compound; symmetry; case; functional; c-axis lattice parameter [Å]; density ρ [g/cc]; mean nearest-neighbor separation [Å]; minimum first-shell distance around Ni [Å]; distance from Ni to its farthest first-shell neighbor [Å]; mean transverse normal strain [%]
Mo2CoNiSi2; R-3m, #166; -0.75% [11-20] uniaxial strain; PBEsol; 18.79; 7.114; 2.378; 2.371; 2.414; 0.307